thermal atomic layer deposition of Mo on Mo(110) using Mo(CH2CHCH2)4, O2 and CH3OH, pulsed in that order, doses: 10 Pa for 2 s then 100 Pa for 10 s then 100 Pa for 10 s, with 5 s purges by a mean-field microkinetic model on r²SCAN+rVV10//rev-vdW-DF2 (worse than guessing on published processes) (remark: this model missed its lab check; the precursor already loosens a ligand as it lands; the model has no sink for the precursor's carbon, so any that stays limits growth; saturation is unsure, as dense layers rebuild the surface; no growth of Mo, with solid MoO2 favoured; that may be false, as this functional puts deposition too far uphill) => net Mo deposition per ALD cycle at 100 °C 0.00 atoms/nm², net Mo deposition per ALD cycle at 200 °C 0.00 atoms/nm²